Calculated properties

## P63/mcm Ti5Si3(10-10) on P21/c Mg3P2O8(011)
r2SCAN+rVV10 results
remark: this method failed a lab check: work of separation
work of separation: 1.19 J/m2

## film of I4/mmm In(110) on P-4m2 InGaP2(100) [zincblende (110)]
r2SCAN+rVV10 results
remark: this method failed a lab check: work of separation
work of separation: 1.01 J/m2

## film of Pnma CoB(210) on Aem2 Bi2TeO5(100)
r2SCAN+rVV10 results
remark: this method failed a lab check: work of separation
work of separation: 0.88 J/m2

## film of Fm-3m Rh2P(111) on Pnma YF3(101)
r2SCAN+rVV10 results
remark: this method failed a lab check: work of separation
work of separation: 0.48 J/m2

## film of Fm-3m TiC(100) on Fd-3m ZnGa2O4(100)
r2SCAN+rVV10 results
remark: this method failed a lab check: work of separation
work of separation: 1.48 J/m2

## film of Cd(0001) on C(001) (diamond structure)
r2SCAN+rVV10 results
remark: this method failed its lab check
work of separation: 1.55 J/m2
min(W_sep, 2γ_metal): 0.92 J/m2
equilibrium wetting angle θ_eq: 0 °

## film of P-3m1 La2O3(0001) on F-43m AlP(111)A
r2SCAN+rVV10 results
work of separation: 1.88 J/m2
minimum distance across the interface d_min: 1.84 Å
interface dipole potential: -1.57 eV

## Pnma Sb2Se3(100) on I41/amd TiO2(112)
r2SCAN+rVV10 results
work of separation: 0.25 J/m2
closest atomic contact across the interface: 2.78 Å
interface dipole energy: -0.60 eV